First-principles data

Compound & System & Method & Remark & Binding energy (positive if bound) relative to interstitial F 5.1 Å into the amorphous Al2O3 (Fermi level at the VBM of amorphous Al2O3) [eV] \\
\hline
an O vacancy with added F near the interface of amorphous Al2O3 on amorphous SiO2 & 2.6 Å into the amorphous Al2O3 from interface 1 & r2SCAN meta-GGA & one site in one model; a nearby site is lower; a lower state of another sort isn't counted; a lower structure may be missing; not checked against measurements & 2.39 \\